Computed values

[DFT-PBE] scheelite-type ZrSiO₄, Lu-on-Zr substitution, 1 of 4 replaced: lattice constant a = 4.798 Å, unit cell dimension c = 10.73 Å, average distance from the dopant site to its 8 nearest neighbors = 2.306 Å, volume change per atom = 2.207 %
[DFT-PBEsol] Sn₃SSe₅, two-dimensional crystal: lattice constant a = 3.779 Å, b-axis lattice constant = 19.61 Å, z_max − z_min of the atomic positions = 3.217 Å
[PET-MAD-S 1.6 (machine-learned potential)] C54 TiSi₂ (001), 4.3 Å slab: specific surface energy = 1.93 J/m2
[DFT (LDA)] ordered Cd₀.₅Zn₀.₅Se₀.₅Te₀.₅ (R3m): average volume per atom = 27.0 A^3/atom
[DFT-PBE] ordered Mg₀.₅Zn₀.₅O (R3m), neutral vacant O site (next to 1 Mg and 3 Zn), supercell size: 28 atoms, reference: pure elements (remark: doubtful: it includes the strain energy of another functional's geometry): defect formation enthalpy ΔH_f = 4.19 eV
[PET-OMat-S (machine-learned potential)] TaMoCo4 (F-43m), Au substituting for Co, 1 in 16: energy of substitution = 1.08 eV
[DFT-PBE] ordered W₀.₅Mo₀.₅Se₂, Sb-on-Se substitution (next to 2 Mo and 1 W) in a sheet, 1 of 24 replaced (remark: doubtful: it includes the strain energy of another functional's geometry): energy of substitution = 2.03 eV
[SevenNet-l3i5 (machine-learned potential)] A15 Ti₃Ir, neutral vacant Ti site, 32-atom simulation cell, Ir-rich chemical potentials: defect formation enthalpy ΔH_f = 0.78 eV
[MACE-MPA-0 (machine-learned potential)] ordered Sn₀.₅Ge₀.₂₅Si₀.₂₅O₂ (Cmm2), neutral vacant O site (site 3 of 4), supercell size: 24 atoms, reference: pure elements: defect formation enthalpy ΔH_f = 3.90 eV
[DFT-PBEsol] ordered W₀.₅Mo₀.₅ (001) (Imma), 13.3 Å slab: WF = 4.78 eV
[DFT-PBEsol] CaCo₂As₂ (I4/mmm), neutral vacant As site, 25-atom host supercell: near-Fermi-level density of states (DOS, window half-width ≈ 0.4 eV) = 0.768 states/eV per atom, spin polarization P close to the Fermi level = 8.43 %, total magnetization of the cell = 3.306 μB, largest local spin magnetic moment μ_spin = 0.471 μB
[PET-MAD-S 1.6 (machine-learned potential)] ordered Si₀.₅Sn₀.₅ (Cm): average volume per atom = 26.9 A^3/atom
[PET-MAD-S 1.6+D3(BJ) (machine-learned potential)] ordered InSe₀.₅S₀.₅ (Cm), two-dimensional crystal, 1-layer: cleaving energy = 0.30 J/m2
[DFT-PBE] InGaScAlO₆ (Cm): electron effective mass m* = 0.33 mₑ
[DFT (LDA)] In2Al2AsSb3 (Pmm2), Mg substituting for In (next to 2 As and 2 Sb), 1 in 8 (remark: doubtful: it includes the strain energy of another functional's geometry): energy of substitution = 0.04 eV
[optB88-vdW] ordered W₀.₂₅Mo₀.₇₅N (P3m1): near-Fermi-level density of states (DOS, window half-width ≈ 0.4 eV) = 0.382 states/eV per atom
[DFT-PBEsol] orthorhombic LaLuO₃ (001), 5.8 Å slab: specific surface energy = 1.23 J/m2
[optB86b-vdW] 3R-MoS₂ (R3m), two-dimensional crystal, 1-layer: electron effective mass m* = 0.48 mₑ
[DFT-PBE] GaAl5N4As2 (P3m1): lattice constant a = 3.399 Å, unit cell dimension c = 17.23 Å
[DFT-r2SCAN] HfZr2CN2 (P-3m1), B substituting for C, 1 in 4: energy of substitution = 0.98 eV
[DFT-PBEsol] InAs, film, in (110) orientation,, with a thickness of about 9 Å: electron affinity χ = 4.08 eV
[MACE-MPA-0 (machine-learned potential)] Sn2GeSi5 (R3m): ΔE_f = 0.13 eV per atom
[PBE0@PBE] PbSnSTe (R3m), (11-20) surface, 6.6 Å film: theoretical minimum direct band gap = 1.718 eV
[revPBE+D3(BJ)] Al₂NP (112̄0) (P3m1), 8.7 Å slab (remark: doubtful: it includes the strain energy of another functional's geometry): specific surface energy = 0.84 J/m2